DFT results

We ran r²SCAN+rVV10//rev-vdW-DF2 on SiH2Cl adsorbed on Si-terminated IrSi(011) (axes b < a < c) precovered with 5.1 F per nm² (1.57 nm² surface supercell) (remark: the same calculation in rev-vdW-DF2 missed its lab check on clean surfaces) and found that its formation energy taking SiH4(g), HCl(g) and H2(g) as reference states is -2.23 eV and its adsorption energy difference from the bare surface (positive if weaker) is 0.47 eV.
When CCH2CC(O)O adsorbed on the Ir(100) surface is calculated with RPBE//rev-vdW-DF2 (remark: the same calculation in rev-vdW-DF2 missed its lab check), the formation energy taking CH4(g), H2O(g) and H2(g) as reference states is 5.92 eV.